DFT results

[r²SCAN+rVV10] tin disulfide (P-3m1, No. 164), 1T polytype, uniaxial tension along [2-1-10], all other stress components relaxed: Sn-S bond length (most elongated bond of this type) under a tensile strain of 0% = 2.572 angstrom, Sn-S bond length (most elongated bond of this type) under a tensile strain of 1% = 2.581 angstrom, Sn-S bond length (most elongated bond of this type) under a tensile strain of 2.5% = 2.595 angstrom, Sn-S bond length (most elongated bond of this type) under a tensile strain of 5% = 2.620 angstrom, Sn-S bond length (most elongated bond of this type) under a tensile strain of 7.5% = 2.645 angstrom, Sn-S bond length (most elongated bond of this type) under a tensile strain of 10% = 2.673 angstrom